Simulation summary

According to M05-2X, MgCdZn2Se4 (space group I-42m) has a computed energy band gap of 4.74 eV.
According to PET-MAD-S 1.6+D3(BJ) (machine-learned potential), Ca5MgTe5S (space group Cm, monoclinic) (+0.75% isotropic strain within the (100) plane) has a cell volume per atom of 29.5 Å³ per atom.
At the vdW-DF-C09 level, Cd2SnGeP2As2 (space group C2, monoclinic) shows a cell volume per atom of 25.7 Å³ per atom.
According to hybrid DFT (HSE06), FePt3Ni2 (space group P1, triclinic) (Cm-type ordering) has a density of states N(E) averaged over approximately EF ± 0.4 eV of 0.337 states/eV per atom, a spin polarisation in the vicinity of the Fermi level of -27.08 % and a max. atomic spin moment ms of 3.534 Bohr magnetons.
According to rev-vdW-DF2, rhombohedral sulphur (space group R-3, rhombohedral) has an E_onset (α = 10 μm⁻¹) of 2.640 eV, a reflectivity R(λ = 589 nm) of 27.89 %, a real part of the complex refractive index at 589 nm of 3.237, an Im(ñ) at 589 nm of 0.061, a real part of the complex refractive index at 193 nm of 1.756 and an Im(ñ) at 193 nm of 0.560. When S (Fddd) is measured, the refractive index is 2.038 (native sulphur).
At the hybrid DFT (HSE06) level, MnCdS2 (space group P-4m2) (on the lattice of MnCoS2) (remark: doubtful) shows a computed energy band gap of 0.39 eV. As measured, unstrained Mn0.5Cd0.5S (alloy) has an optical gap of 2.24 eV (powder, direct-gap plot, (αhν)^2, diffuse reflectance Tauc plot).
At the DFT (PBEsol) level, Ba3Mg2Cu2As4 (space group P-3m1, trigonal) (with the lattice vectors of Ba3Mg2Cu2Sb4) shows a VRH shear modulus G of 17.54 GPa, a Young's modulus (Voigt–Reuss–Hill average) of 42.26 GPa, a stiffness matrix element C11 of 45.27 GPa, a stiffness matrix element C12 of 20.93 GPa, a stiffness matrix element C13 of 6.48 GPa and a stiffness matrix element C33 of 56.22 GPa.
At the DFT (PBEsol) level, Fe2Pt3Pd7 (space group C2/m, monoclinic) (shear strain of +5.4% between the [010] and [100] directions) shows a density of states N(E) averaged over approximately EF ± 0.4 eV of 1.040 states/eV per atom, a spin polarisation in the vicinity of the Fermi level of -22.25 %, a max. atomic spin moment ms of 3.304 Bohr magnetons, a strain energy per atom of 12.26 meV per atom and a shear stress τ of 5.085 GPa.
According to HSE06+D3(BJ), C10H6O6 (space group C2/c) (at 3 GPa) (remark: without LO-TO splitting) has a top zone-centre optical mode of 3352 1/cm.
At the MACE-MPA-0 (machine-learned potential) level, ordered Hf0.25Zr0.75Zn2 (space group P3m1, trigonal) shows a bulk modulus of 93 GPa.
According to DFT (PBEsol), Cu5PtNi2 (space group I4/mmm, tetragonal) has a bulk modulus of 199 GPa.
At the hybrid DFT (HSE06) level, In2Pb3S3Te3 (space group R3m) (remark: doubtful: it includes the strain energy of another functional's geometry) shows a formation energy of -0.39 eV per atom.
According to hybrid DFT (HSE06), In2Al3As3Sb2 (space group Imm2, orthorhombic) (+0.5% isotropic strain within the (001) plane) has a computed minimum direct band gap of 1.040 eV, a strain energy per atom of 0.386 meV per atom and a half-trace of the in-plane stress tensor (compression negative) of 0.453 GPa.
At the TASK level, Pb2HgSnS4 (space group Pmm2, orthorhombic) shows a reflectivity R(λ = 589 nm) of 38.96 %, an Im(ñ) at 589 nm of 0.925, a real part of the complex refractive index at 193 nm of 1.055 and an Im(ñ) at 193 nm of 1.815.
At the PBEsol+U level, BaMn2F6 (space group P-31m, trigonal) (parallel (FM) spin order) shows a max. atomic spin moment ms of 4.231 Bohr magnetons.
At the TM level, Mg2Au2Ga (space group Immm, orthorhombic) shows a density of states N(E) averaged over approximately EF ± 0.2 eV of 0.280 states/eV per atom.
According to DFT (r2SCAN), a sheet of ZrSnSe4 has an a-axis length of 3.804 Å, a lattice parameter b of 6.713 Å, an average nearest-neighbor distance of 2.696 Å, a distance between the outermost atomic planes of 3.152 Å, a shortest Zr–X distance (X in the first shell) of 2.693 Å and a longest Zr–X distance (X = first-shell neighbor) of 2.748 Å.
At the DFT (PBEsol) level, PmPo (space group Fm-3m, cubic) (remark: without LO-TO splitting) shows a top zone-centre optical mode of 132 1/cm.
At the DFT (PBEsol) level, vanadium sesquisulfide (V2S3) (space group R-3c, rhombohedral) shows a computed energy band gap of 0.00 eV.
According to DFT (PBEsol), PtAgCu2 (space group P2/m, monoclinic) has a computed energy band gap of 0.00 eV.
According to DFT (r2SCAN), Ta4Ru2NiAl9 (space group P4mm, tetragonal) (-1.5% isotropic strain within the (001) plane) has a cell volume per atom of 15.0 Å³ per atom.
At the SevenNet-l3i5 (machine-learned potential) level, Co4IrNiAl6 (space group P4mm, tetragonal) shows a bulk modulus of 171 GPa.
According to DFT (PBEsol), La6Co2Ni (space group P-31m, trigonal) has a formation energy of -0.07 eV per atom.
At the hybrid DFT (HSE06) level, CsHgAlCl6 (space group P312, trigonal) shows a computed minimum direct band gap of 4.179 eV, a VRH shear modulus G of 5.35 GPa, a Young's modulus (Voigt–Reuss–Hill average) of 14.55 GPa, a stiffness matrix element C11 of 32.60 GPa, a stiffness matrix element C12 of 21.19 GPa and a stiffness matrix element C13 of 9.99 GPa.